Relaxed structures from a DFT study of interstitial O near the interface of Hf0.5Zr0.5O2/SiO2 on Si(001)

They can include metastable forms and reference structures, such as a clean host or a free molecule. Learned potentials proposed many of the starting structures, and made any amorphous part.

A periodic cell (H4Hf17O131Si122Zr16, charge -2), relaxed in r2SCAN:
290
Lattice="10.8885 0 0 0 10.8885 0 1.0861 -0.355 38.0228" pbc="T T T"
O 2.859 2.73 0.181
O 8.319 8.115 0.231
Si 4.034 3.861 0.293
Si 9.464 9.269 0.259
Si 1.593 1.732 0.423
Si 2.004 7.041 0.371
Si 4.111 9.382 0.412
Si 7.202 6.968 0.502
Si 7.514 1.795 0.559
Si 9.19 3.575 0.601
Si 0.247 8.146 1.533
Si 2.833 0.047 1.605
Si 5.682 2.782 1.647
Si 8.49 0.021 1.71
Si 3.03 5.463 1.724
Si 5.637 8.194 1.745
Si 8.315 5.378 1.794
Si 0.103 2.761 1.86
Si 4.281 1.372 2.964
Si 9.793 6.789 2.987
Si 1.537 9.524 2.988
Si 7.042 9.571 3.041
Si 1.567 4.153 3.07
Si 4.347 6.801 3.126
Si 9.787 1.289 3.193
Si 6.934 4.097 3.154
Si 5.635 0.022 4.374
Si 2.937 2.728 4.365
Si 8.352 2.699 4.434
Si 0.218 5.485 4.433
Si 2.916 8.184 4.378
Si 8.412 8.158 4.357
Si 5.651 5.46 4.526
Si 0.265 10.827 4.483
Si 1.616 1.361 5.776
Si 6.986 1.354 5.772
Si 4.259 4.069 5.79
Si 9.738 4.082 5.764
Si 1.574 6.838 5.772
Si 7.067 6.827 5.792
Si 4.292 9.534 5.751
Si 9.745 9.486 5.783
Si 2.959 0.005 7.149
Si 8.369 -0.015 7.095
Si 0.219 2.716 7.114
Si 5.644 2.719 7.129
Si 2.913 5.458 7.117
Si 5.668 8.179 7.12
Si 8.398 5.437 7.152
Si 0.213 8.148 7.154
Si 9.725 1.345 8.457
Si 4.321 1.367 8.51
Si 1.563 4.103 8.473
Si 7.009 4.067 8.49
Si 4.302 6.791 8.468
Si 9.752 6.792 8.523
Si 1.581 9.513 8.49
Si 7.036 9.534 8.483
Si 5.705 0.01 9.848
Si 11.062 -0.035 9.813
Si 8.362 2.686 9.839
Si 2.953 2.771 9.814
Si 5.65 5.431 9.843
Si 2.964 8.155 9.839
Si 11.099 5.423 9.872
Si 8.374 8.163 9.855
Si 1.563 1.37 11.057
Si 4.312 4.087 11.247
Si 9.694 4.061 11.191
Si 1.594 6.795 11.199
Si 6.995 6.802 11.195
Si 4.373 9.51 11.172
Si 9.714 9.517 11.245
Si 7.041 1.335 11.271
Si 2.976 0.057 12.355
Si 11.078 2.641 12.441
Si 8.327 5.438 12.547
Si 5.674 2.708 12.619
Si 2.964 5.488 12.595
Si 5.706 8.169 12.616
Si 11.119 8.152 12.551
Si 8.343 -0.068 12.684
Si 1.557 4.008 13.738
Si 1.676 9.597 13.706
Si 4.295 1.265 13.877
Si 9.786 1.303 13.917
Si 9.743 6.778 13.882
Si 6.975 4.112 13.994
Si 4.259 6.909 14.007
Si 7.042 9.444 14.162
Si 0.569 0.161 15.143
Si 2.68 2.462 15.063
Si 8.658 2.928 15.144
Si 10.917 5.144 15.051
Si 3.296 8.764 15.173
Si 5.121 10.377 15.207
Si 5.823 5.761 15.307
Si 8.295 7.778 15.464
O 1.594 1.354 15.589
O 9.788 4.052 15.576
O 7.076 6.727 15.69
H 0.771 5.816 16.134
O 7.992 2.149 16.412
O 3.244 3.216 16.375
O 11.19 10.176 16.496
H 5.362 -0.056 16.604
O 2.52 8.638 16.625
O 5.063 5.513 16.716
O 8.987 7.926 16.929
Si 1.293 9.313 17.489
O 6.546 3.755 17.815
O 1.162 3.927 17.82
Si 7.816 2.756 17.929
Si 2.688 3.341 17.911
O 10.133 5.775 18.042
Si 5.341 4.781 18.143
O 11.297 8.14 18.131
O 9.277 3.371 18.192
Si 9.868 7.365 18.216
O 2.731 1.869 18.543
Si 10.594 4.283 18.549
O 3.88 4.222 18.608
O 1.949 10.26 18.603
O 7.325 1.654 18.97
O 5.93 5.772 19.271
Si 2.083 0.734 19.493
O 9.108 7.741 19.605
O 0.611 1.262 19.889
O 6.691 10.211 19.938
O 10.847 3.959 20.07
Si 7.519 0.691 20.26
O 9.125 0.498 20.373
O 10.88 6.312 20.718
O 2.967 0.455 20.792
O 8.045 4.884 20.83
Si 6.59 5.55 20.761
Si 10.401 1.19 21.057
Si 9.903 7.521 21.065
O 6.58 7.086 21.391
Hf 5.923 9.115 21.369
O 5.546 4.593 21.567
O 7.014 1.271 21.669
O 3.417 3.025 21.716
Zr 9.977 4.727 21.678
O 3.228 5.787 21.692
O 10.212 8.956 21.662
O 10.076 2.531 21.967
Si 4.042 4.428 22.112
O 4.185 8.261 22.077
O 1.595 7.871 22.153
O 10.986 0.352 22.328
O 9.196 6.742 22.404
Si 2.991 7.207 22.435
Hf 3.318 1.157 22.62
O 5.012 10.598 22.602
O 7.275 9.288 22.73
Zr 11.523 9.338 23.149
O 11.449 4.948 23.209
O 2.488 10.128 23.34
Zr 7.438 7.269 23.42
O 1.726 2.103 23.525
Hf 6.651 0.742 23.575
O 5.042 2.004 23.713
O 3.873 4.538 23.794
Hf 10.492 1.699 23.895
O 6.702 5.366 23.929
O 8.439 1.857 24.033
O 9.106 4.542 24.089
O 3.21 7.143 24.111
Zr 4.27 9.319 24.179
O 5.664 7.722 24.329
Hf 1.878 3.966 24.367
O 11.431 7.874 24.701
O 10.695 -0.114 24.791
Zr 10.312 6.058 24.775
Zr 7.569 3.631 24.964
Hf 5.029 5.926 25.02
O 8.674 7.525 24.967
O 6.067 10.182 24.993
O 3.634 0.403 25.198
O 11.108 3.033 25.349
O 6.652 1.641 25.645
O 1.249 5.505 25.654
Zr 4.587 2.215 25.756
O 5.624 4.065 25.898
O 2.757 3.068 26.044
Hf 2.064 7.355 26.049
O 3.585 8.805 26.093
O 6.612 6.367 26.49
O 3.712 6.038 26.554
O 8.607 9.786 26.593
O 9.719 6.048 26.715
Zr 6.798 -0.187 26.814
Hf 10.505 10.508 26.793
O 7.97 3.758 26.946
Hf 8.239 7.621 26.947
O 1.445 0.82 27.02
O 1.185 9.149 26.964
Zr 3.011 10.519 26.998
O 9.925 1.519 27.154
Hf 0.93 2.751 27.249
O 4.748 0.87 27.447
O 6.501 8.847 27.7
Zr 6.474 4.929 27.907
O 1.857 6.918 28.138
O 9.885 7.941 28.217
O 7.28 1.13 28.32
O 10.37 3.949 28.305
Hf 8.837 2.552 28.438
O 4.885 3.643 28.449
O 2.21 3.809 28.455
Zr 3.317 5.528 28.543
O 7.984 6.149 28.682
Hf 9.922 5.882 28.848
O 10.571 10.378 28.947
O 5.15 6.427 28.959
O 2.746 9.702 28.989
Zr 11.662 8.552 29.062
Zr 5.582 1.889 29.261
O 0.895 1.901 29.49
O 7.249 3.479 29.496
Hf 5.732 8.339 29.487
O 5.371 10.472 29.791
O 3.699 1.511 29.989
Hf 2.346 2.983 30.31
O 11.056 6.944 30.253
O 9.222 1.918 30.369
O 2.92 5.112 30.493
O 7.339 8.193 30.494
Hf 3.566 10.37 30.619
Zr 10.84 0.523 30.657
O 9.507 4.693 30.861
O 4.378 8.475 31.028
O 11.763 9.391 31.002
O 5.802 2.536 31.354
Zr 7.883 3.264 31.471
O 1.958 0.875 31.727
O 1.022 3.715 31.75
Si 7.678 8.437 32.045
Si 10.547 4.525 32.067
O 3.457 3.371 32.217
O 7.061 4.981 32.187
Hf 11.132 7.879 32.211
O 9.141 7.894 32.335
O 9.852 0.141 32.412
O 2.36 7.242 32.383
O 7.426 9.991 32.4
Zr 2.48 5.204 32.544
Si 4.807 2.616 32.63
O 7.762 1.744 32.765
O 11.185 5.833 32.757
O 3.206 9.858 32.84
O 6.484 7.637 32.906
Si 8.371 0.279 33.019
Hf 4.038 7.977 33.048
Si 2.746 0.497 33.107
O 4.262 1.141 33.066
O 4.716 5.975 33.078
O 9.76 3.602 33.191
Si 6.36 5.979 33.203
O 5.424 3.349 33.963
O 11.193 8.726 34.034
O 1.917 0.799 34.434
O 2.413 5.215 34.535
O 7.173 5.855 34.625
O 8.216 0.076 34.65
Si 9.972 3.453 34.83
O 3.4 7.645 34.943
O 11.494 2.902 35.204
O 8.787 2.519 35.389
O 9.624 4.919 35.414
O 9.251 7.478 35.369
Si 1.945 1.977 35.544
O 3.472 2.571 35.472
Si 5.097 2.829 35.474
Si 2.431 6.476 35.535
Si 10.753 8.147 35.451
Si 8.476 6.071 35.57
Si 7.791 1.26 35.653
O 6.182 1.605 35.657
O 11.815 7.001 35.875
O 5.428 3.839 36.725
O 10.793 9.244 36.697
O 1.855 1.281 37.017
O 2.865 5.889 37.005
O 7.853 6.006 37.08
O 8.142 0.778 37.156
H 5.849 9.594 37.225
H 10.783 3.658 37.312
O 4.116 7.888 37.978

A periodic cell (H4Hf17O131Si122Zr16), relaxed in r2SCAN:
290
Lattice="10.8885 0 0 0 10.8885 0 1.0861 -0.355 38.0228" pbc="T T T"
O 2.864 2.734 0.147
O 8.328 8.115 0.202
Si 4.042 3.862 0.282
Si 9.471 9.272 0.259
Si 1.603 1.735 0.419
Si 2.017 7.052 0.378
Si 4.117 9.391 0.409
Si 7.213 6.971 0.498
Si 7.522 1.803 0.569
Si 9.197 3.584 0.599
Si 0.256 8.157 1.538
Si 2.844 0.057 1.609
Si 5.688 2.793 1.65
Si 8.501 0.027 1.712
Si 3.045 5.47 1.721
Si 5.647 8.203 1.738
Si 8.327 5.389 1.796
Si 0.115 2.773 1.852
Si 4.288 1.386 2.97
Si 9.802 6.802 2.993
Si 1.546 9.539 2.994
Si 7.05 9.581 3.04
Si 1.577 4.166 3.067
Si 4.36 6.813 3.126
Si 9.8 1.303 3.192
Si 6.944 4.111 3.157
Si 5.648 0.037 4.378
Si 2.946 2.748 4.371
Si 8.366 2.715 4.439
Si 0.233 5.5 4.436
Si 2.93 8.199 4.382
Si 8.421 8.176 4.362
Si 0.276 -0.041 4.489
Si 5.665 5.479 4.531
Si 1.626 1.384 5.784
Si 6.998 1.372 5.779
Si 4.269 4.093 5.797
Si 9.753 4.102 5.771
Si 7.077 6.849 5.8
Si 1.587 6.856 5.779
Si 9.753 9.508 5.789
Si 4.304 9.554 5.758
Si 8.382 0.007 7.11
Si 0.235 2.741 7.129
Si 5.655 2.742 7.133
Si 2.931 5.485 7.132
Si 5.683 8.205 7.133
Si 2.973 0.031 7.154
Si 8.414 5.463 7.157
Si 0.225 8.171 7.157
Si 4.333 1.394 8.521
Si 9.737 1.373 8.472
Si 1.584 4.129 8.491
Si 7.021 4.095 8.489
Si 4.316 6.824 8.489
Si 9.765 6.82 8.533
Si 1.59 9.542 8.489
Si 7.049 9.559 8.503
Si 11.081 -0.008 9.823
Si 8.367 2.721 9.845
Si 2.978 2.8 9.839
Si 2.972 8.2 9.85
Si 5.716 0.043 9.865
Si 5.674 5.459 9.855
Si 11.118 5.457 9.882
Si 8.391 8.19 9.876
Si 1.582 1.393 11.072
Si 9.704 4.094 11.193
Si 1.607 6.838 11.208
Si 7.015 6.824 11.22
Si 4.373 9.559 11.193
Si 7.047 1.379 11.287
Si 4.35 4.119 11.272
Si 9.731 9.554 11.263
Si 2.997 0.117 12.407
Si 11.075 2.663 12.433
Si 2.992 5.533 12.588
Si 8.362 5.466 12.58
Si 5.7 8.196 12.613
Si 11.137 8.192 12.573
Si 8.355 -0.017 12.689
Si 5.71 2.75 12.674
Si 1.56 4.053 13.684
Si 1.696 9.631 13.738
Si 9.796 1.344 13.944
Si 9.761 6.825 13.922
Si 4.302 1.346 13.954
Si 4.277 6.935 14.03
Si 7.046 4.136 14.063
Si 7.018 9.503 14.127
Si 2.638 2.559 15.086
Si 10.992 5.201 15.052
Si 0.587 0.21 15.154
Si 8.774 2.994 15.237
Si 3.316 8.794 15.198
Si 5.125 10.419 15.236
Si 5.857 5.791 15.317
Si 8.247 7.867 15.414
O 1.584 1.423 15.609
O 9.929 4.088 15.7
O 7.071 6.792 15.762
H 0.951 5.814 16.1
O 3.005 3.397 16.435
H 5.409 -0.061 16.642
O 8.257 2.27 16.611
O 11.238 10.275 16.554
O 5.089 5.468 16.722
O 2.538 8.673 16.666
O 8.938 8.144 16.887
Si 1.331 9.383 17.507
O 10.106 5.919 17.799
O 6.627 3.796 17.907
Si 2.647 3.409 18.009
Si 7.91 2.836 18.088
Si 5.357 4.771 18.15
Si 9.833 7.508 18.078
O 11.266 8.252 18.154
O 1.149 4.068 18.262
O 2.675 1.912 18.576
O 9.327 3.514 18.623
Si 10.539 4.588 18.59
O 3.918 4.193 18.663
O 2.006 10.264 18.681
O 7.376 1.688 19.054
O 5.88 5.762 19.313
Si 2.089 0.755 19.533
O 9.114 7.578 19.546
O 0.588 1.23 19.923
O 6.617 10.184 19.926
O 10.548 5.061 20.231
O 9.099 0.307 20.309
Si 7.504 0.618 20.255
O 11.239 6.348 20.462
Si 6.402 5.43 20.817
O 2.965 0.582 20.863
Si 9.966 7.418 20.942
Si 10.335 1.024 21.022
O 7.805 4.653 20.989
Hf 5.926 9.04 21.364
O 5.348 4.397 21.518
O 6.469 6.944 21.454
O 10.295 8.834 21.542
O 7.074 1.201 21.688
O 3.209 5.812 21.714
O 10.014 2.455 21.785
Zr 9.498 4.392 22.062
O 4.16 8.277 22.061
O 2.977 3.157 22.157
Si 3.923 4.449 22.235
O 9.249 6.578 22.166
O 1.554 7.784 22.158
O 10.811 0.239 22.357
Si 2.99 7.224 22.455
O 7.343 9.116 22.647
O 5.038 10.547 22.619
Hf 3.244 1.042 22.767
O 11.312 4.807 23.111
Zr 11.482 9.249 23.158
O 2.444 10.037 23.332
Zr 7.473 7.165 23.386
Hf 6.584 0.788 23.584
O 1.56 1.831 23.618
O 4.962 2.016 23.69
O 3.856 4.647 23.885
O 6.633 5.287 23.896
Hf 10.428 1.526 23.991
O 8.407 1.932 23.993
O 8.986 4.593 24.022
O 3.249 7.213 24.12
Hf 1.849 3.811 24.155
Zr 4.313 9.264 24.198
O 5.742 7.699 24.32
O 11.428 7.803 24.699
Zr 10.404 5.974 24.798
O 10.633 10.635 24.818
O 8.734 7.43 24.907
O 6.126 10.167 24.959
O 3.647 0.355 25.13
Zr 7.48 3.602 25.064
Hf 5.049 5.931 25.06
O 11.03 3.05 25.279
O 1.365 5.448 25.497
O 6.618 1.65 25.609
Zr 4.545 2.197 25.795
O 2.702 3.006 25.907
O 5.587 4.032 25.922
Hf 2.099 7.305 26.06
O 3.621 8.779 26.108
O 6.681 6.279 26.474
O 3.74 6.055 26.58
O 8.6 9.724 26.586
O 9.79 5.974 26.695
Zr 6.79 10.627 26.823
Hf 8.284 7.559 26.915
Hf 10.491 10.435 26.868
O 1.43 0.785 26.953
O 7.982 3.724 26.966
O 1.208 9.105 26.952
Zr 2.992 10.476 27
O 9.913 1.473 27.094
Hf 0.92 2.726 27.179
O 4.727 0.828 27.413
O 6.505 8.779 27.663
Zr 6.495 4.907 27.982
O 1.831 6.833 28.111
O 9.921 7.9 28.167
O 7.287 1.099 28.27
O 10.392 3.897 28.273
O 4.906 3.593 28.448
O 2.249 3.722 28.38
Hf 8.871 2.489 28.465
Zr 3.324 5.457 28.55
O 8.031 6.13 28.667
Hf 9.967 5.831 28.857
O 5.182 6.365 28.96
O 2.745 9.678 28.972
O 10.573 10.326 28.954
Zr 11.687 8.498 29.073
Zr 5.603 1.843 29.278
O 0.885 1.851 29.46
O 7.286 3.439 29.488
Hf 5.75 8.301 29.485
O 5.391 10.44 29.749
O 3.711 1.471 29.961
O 11.074 6.906 30.234
Hf 2.336 2.931 30.285
O 9.232 1.858 30.367
O 2.874 5.062 30.451
O 7.361 8.174 30.475
Hf 3.585 10.335 30.613
Zr 10.866 0.475 30.689
O 9.544 4.65 30.82
O 4.387 8.444 30.992
O 0.887 9.347 30.995
O 5.825 2.492 31.334
Zr 7.906 3.228 31.5
O 1.967 0.84 31.701
O 1.035 3.654 31.748
Si 10.566 4.482 32.05
Si 7.698 8.396 32.037
O 3.484 3.341 32.162
O 7.069 4.946 32.163
Hf 11.153 7.84 32.238
O 9.161 7.84 32.306
O 9.869 0.112 32.418
O 2.383 7.193 32.357
O 7.455 9.948 32.397
Si 4.821 2.579 32.614
Zr 2.502 5.155 32.564
O 7.771 1.696 32.749
O 11.209 5.79 32.731
O 3.209 9.821 32.799
O 6.492 7.595 32.874
Si 8.384 0.237 33.036
O 4.269 1.098 33.012
Si 2.753 0.46 33.094
O 4.725 5.935 33.057
Hf 4.049 7.938 33.05
O 9.745 3.576 33.159
Si 6.373 5.94 33.196
O 5.432 3.314 33.938
O 11.199 8.706 34.025
O 1.927 0.767 34.414
O 2.423 5.199 34.53
O 7.187 5.825 34.607
O 8.221 0.048 34.657
Si 9.973 3.426 34.816
O 3.403 7.619 34.915
O 11.499 2.872 35.158
O 9.257 7.46 35.338
O 3.476 2.549 35.424
O 8.781 2.497 35.351
O 9.634 4.901 35.376
Si 1.95 1.951 35.531
Si 5.102 2.806 35.467
Si 2.435 6.46 35.544
Si 10.752 8.136 35.455
O 6.183 1.578 35.633
Si 8.487 6.052 35.566
Si 7.793 1.239 35.66
O 11.816 6.981 35.847
O 5.435 3.825 36.7
O 10.805 9.235 36.685
O 1.866 1.27 37.002
O 2.876 5.893 37.005
O 7.872 5.993 37.07
O 8.149 0.784 37.161
H 5.85 9.606 37.221
H 10.774 3.656 37.296
O 4.12 7.899 37.961

A periodic cell (H4Hf17O131Si122Zr16), relaxed in r2SCAN:
290
Lattice="10.8885 0 0 0 10.8885 0 1.0861 -0.355 38.0228" pbc="T T T"
O 2.852 2.753 0.143
O 8.317 8.135 0.194
Si 4.035 3.875 0.284
Si 9.465 9.287 0.255
Si 1.596 1.749 0.42
Si 2.012 7.068 0.385
Si 4.107 9.409 0.409
Si 7.21 6.985 0.494
Si 7.519 1.817 0.567
Si 9.189 3.6 0.595
Si 0.246 8.171 1.537
Si 2.835 0.073 1.61
Si 5.68 2.804 1.646
Si 8.494 0.042 1.712
Si 3.039 5.485 1.724
Si 5.638 8.217 1.732
Si 0.106 2.789 1.849
Si 8.32 5.405 1.794
Si 4.276 1.405 2.97
Si 9.79 6.821 2.993
Si 1.533 9.557 2.993
Si 7.037 9.598 3.037
Si 1.564 4.184 3.066
Si 4.35 6.832 3.126
Si 9.788 1.322 3.191
Si 6.931 4.129 3.152
Si 5.633 0.055 4.376
Si 8.352 2.734 4.435
Si 2.932 2.767 4.37
Si 0.219 5.519 4.436
Si 2.916 8.218 4.38
Si 8.406 8.195 4.361
Si 0.262 -0.023 4.488
Si 5.652 5.496 4.528
Si 1.609 1.404 5.783
Si 6.981 1.394 5.776
Si 4.252 4.114 5.794
Si 9.734 4.124 5.768
Si 1.569 6.878 5.777
Si 7.061 6.869 5.798
Si 9.735 9.53 5.787
Si 4.286 9.575 5.756
Si 8.363 0.03 7.105
Si 0.215 2.763 7.124
Si 5.636 2.763 7.131
Si 2.91 5.505 7.127
Si 5.663 8.225 7.129
Si 2.953 0.052 7.154
Si 8.394 5.484 7.157
Si 0.205 8.194 7.156
Si 4.311 1.417 8.519
Si 9.715 1.398 8.467
Si 6.997 4.12 8.49
Si 1.559 4.152 8.485
Si 4.292 6.846 8.483
Si 9.743 6.845 8.531
Si 1.567 9.568 8.492
Si 7.025 9.585 8.496
Si 11.055 0.023 9.824
Si 8.346 2.745 9.843
Si 2.95 2.823 9.832
Si 2.948 8.219 9.846
Si 5.692 0.065 9.862
Si 5.642 5.483 9.853
Si 11.096 5.481 9.88
Si 8.365 8.217 9.87
Si 1.554 1.427 11.076
Si 9.68 4.121 11.19
Si 1.583 6.861 11.21
Si 6.982 6.857 11.209
Si 4.345 9.58 11.187
Si 7.022 1.405 11.281
Si 4.31 4.145 11.269
Si 9.7 9.583 11.258
Si 2.964 0.133 12.398
Si 11.056 2.705 12.444
Si 8.327 5.498 12.559
Si 2.959 5.556 12.602
Si 5.671 8.224 12.614
Si 11.107 8.22 12.563
Si 8.326 0.013 12.689
Si 5.671 2.772 12.657
Si 1.524 4.094 13.727
Si 1.659 9.656 13.736
Si 4.271 1.361 13.935
Si 9.769 1.378 13.939
Si 9.72 6.858 13.899
Si 7 4.172 14.028
Si 4.251 6.962 14.037
Si 6.984 9.534 14.129
Si 2.621 2.569 15.082
Si 10.917 5.243 15.07
Si 0.552 0.237 15.155
Si 8.707 3.027 15.2
Si 3.269 8.81 15.203
Si 5.082 10.441 15.236
Si 5.843 5.822 15.317
Si 8.229 7.903 15.405
O 1.561 1.44 15.61
O 9.823 4.148 15.681
O 7.06 6.82 15.762
H 0.794 5.893 16.158
O 3.05 3.366 16.432
O 8.135 2.273 16.534
H 5.366 -0.026 16.639
O 11.201 10.298 16.554
O 5.101 5.483 16.73
O 2.47 8.662 16.661
O 8.936 8.2 16.863
Si 1.296 9.415 17.515
O 6.448 3.643 17.939
Si 7.842 2.822 18.03
Si 2.558 3.467 17.973
O 1.042 4.095 18.045
O 9.981 6.039 18.035
Si 5.284 4.745 18.148
Si 9.758 7.64 18.148
O 11.213 8.339 18.234
O 9.21 3.586 18.479
O 2.605 2.005 18.634
O 3.794 4.302 18.646
Si 10.481 4.605 18.64
O 2.035 10.32 18.631
O 7.478 1.617 19.015
O 5.896 5.69 19.317
Si 2.046 0.788 19.522
O 8.893 8.008 19.511
O 11.395 1.179 19.873
O 6.522 10.215 19.935
O 10.733 4.8 20.213
Si 7.476 0.62 20.268
O 9.052 0.197 20.454
Si 6.39 5.286 20.815
O 2.914 0.582 20.865
O 7.808 4.567 21.032
Si 10.334 0.987 21.052
Si 9.077 8.316 21.085
Hf 5.929 8.932 21.29
O 5.291 4.259 21.463
O 6.439 6.776 21.518
O 10.413 8.954 21.525
O 7.054 1.255 21.681
O 3.199 5.745 21.737
O 9.984 2.396 21.828
Zr 9.718 4.465 21.819
O 9.05 6.758 21.859
O 4.184 8.218 21.96
O 7.805 8.864 21.98
O 1.624 7.781 22.146
O 2.929 3.098 22.188
Si 3.898 4.369 22.237
O 10.983 0.271 22.36
Si 3.038 7.184 22.435
O 10.333 6.451 22.476
O 5.298 10.368 22.6
Hf 3.226 1.017 22.767
Zr 0.69 9.22 23.151
O 11.26 4.402 23.265
O 2.579 9.982 23.342
Zr 7.508 6.676 23.436
Hf 6.612 0.865 23.586
O 4.931 1.954 23.669
O 1.667 1.738 23.772
Hf 10.48 1.59 23.949
O 3.852 4.58 23.899
O 8.813 4.908 23.935
O 6.432 5.025 23.85
O 8.438 2.011 24.026
O 3.341 7.185 24.102
O 5.855 7.614 24.158
Zr 4.423 9.218 24.206
Hf 1.92 3.732 24.279
Zr 10.472 5.974 24.71
O 11.514 7.825 24.729
O 10.633 -0.209 24.8
O 8.757 7.489 24.79
O 6.311 10.131 24.882
Zr 7.527 3.628 25.064
Hf 5.011 5.904 25.056
O 3.79 0.261 25.165
O 11.057 2.961 25.397
O 1.427 5.443 25.447
O 6.631 1.651 25.605
Zr 4.586 2.166 25.837
O 2.748 2.949 26.025
O 5.601 4.008 25.976
Hf 2.143 7.283 26.081
O 3.719 8.705 26.11
O 6.743 6.237 26.339
O 3.762 5.995 26.592
O 9.792 5.978 26.608
O 8.657 9.708 26.584
Hf 8.345 7.546 26.814
Hf 10.56 10.408 26.835
Zr 6.867 10.612 26.8
O 1.499 0.719 26.961
O 8.014 3.717 26.972
O 1.29 9.077 26.955
Zr 3.061 10.416 27.011
O 9.962 1.41 27.196
Hf 0.951 2.649 27.276
O 4.762 0.822 27.443
O 6.523 8.776 27.621
Zr 6.512 4.894 27.949
O 1.863 6.799 28.115
O 9.98 7.88 28.099
O 7.311 1.092 28.259
O 10.409 3.894 28.273
O 2.257 3.727 28.439
Hf 8.889 2.485 28.475
O 4.922 3.596 28.477
Zr 3.362 5.433 28.588
O 8.049 6.137 28.596
Hf 9.982 5.834 28.809
O 5.23 6.367 28.92
O 2.805 9.634 28.982
O 10.624 10.286 28.951
Zr 0.832 8.48 29.074
Zr 5.631 1.832 29.287
O 0.928 1.824 29.454
O 7.296 3.438 29.486
Hf 5.794 8.301 29.464
O 5.436 10.431 29.76
O 3.742 1.453 29.974
O 11.067 6.899 30.217
Hf 2.369 2.91 30.319
O 9.264 1.851 30.367
O 2.946 5.052 30.489
O 7.397 8.161 30.464
Hf 3.63 10.316 30.621
Zr 10.887 0.447 30.682
O 9.548 4.651 30.808
O 4.436 8.424 30.987
O 0.919 9.329 30.998
O 5.836 2.495 31.341
Zr 7.922 3.227 31.5
O 1.984 0.832 31.702
O 1.045 3.657 31.734
Si 10.574 4.484 32.033
Si 7.715 8.383 32.032
O 3.484 3.316 32.197
O 7.083 4.937 32.164
Hf 11.167 7.832 32.24
O 9.176 7.829 32.309
O 9.879 0.083 32.403
O 2.401 7.182 32.354
O 7.464 9.934 32.395
Si 4.838 2.567 32.625
Zr 2.512 5.146 32.582
O 7.79 1.683 32.733
O 11.222 5.785 32.725
O 3.232 9.808 32.79
O 6.507 7.581 32.864
Si 8.398 0.223 33.029
O 4.295 1.078 33.012
Hf 4.071 7.922 33.045
Si 2.774 0.447 33.093
O 9.755 3.576 33.145
O 4.74 5.922 33.068
Si 6.387 5.929 33.199
O 5.452 3.307 33.944
O 11.212 8.705 34.02
O 1.946 0.754 34.412
O 2.432 5.202 34.544
O 7.203 5.82 34.606
O 8.234 0.046 34.651
Si 9.985 3.425 34.805
O 3.42 7.619 34.911
O 11.511 2.865 35.14
O 8.79 2.497 35.335
O 9.271 7.459 35.333
O 3.487 2.542 35.417
O 9.65 4.9 35.366
Si 1.961 1.945 35.525
Si 5.114 2.802 35.472
Si 10.762 8.143 35.454
O 6.195 1.574 35.636
Si 8.503 6.051 35.564
Si 2.448 6.469 35.551
Si 7.806 1.238 35.655
O 11.83 6.993 35.849
O 5.439 3.827 36.7
O 10.806 9.245 36.679
O 1.866 1.275 36.998
O 2.884 5.903 37.011
O 7.885 5.994 37.066
O 8.166 0.789 37.155
H 5.837 9.625 37.218
H 10.765 3.666 37.289
O 4.107 7.92 37.961
